{"formula": "amorphous SiO2 with 4.1×10¹⁴ OH/cm²", "case": "reaction O-H* + Si3H8 → O-SiH(SiH3)2* + H2, surface cell area 1.45 nm², p = 10 Pa", "xc": "transition-state theory on HSE06-D3(BJ)//r2SCAN+rVV10", "remark": "r2SCAN+rVV10 missed its lab check on sticking probabilities; one patch of a glass that a learned potential made; the slab has a lower form", "Arrhenius activation energy for reaction from the adsorbed state (250 °C) [eV]": 1.58, "log10[k(250 °C)/s⁻¹] for the adsorbed precursor state reacting": -3.5, "common logarithm of the rate coefficient for the reverse process (per second) at 250 °C": -9.6, "log10 of the reactive sticking coefficient at 250 °C": -13.6}